Calculated properties

transition-state theory on r²SCAN+rVV10 predicts that HfCl4 adsorbed on a full inhibitor layer of acetylacetone (enol) (bound by Hacac + OH* → C5H7O2* + H2O; 3.3 per nm²), less one molecule per cell, on non-crystalline HfO₂ with 6.7 surface OH groups per square nanometer (slab cell with a surface area of 1.19 nm²) (remark: not checked against measurements; one patch of a glass that a learned potential made; with estimated vibrations) has a log10 of the prefactor of molecular desorption in s⁻¹ (250 °C) of 18.2.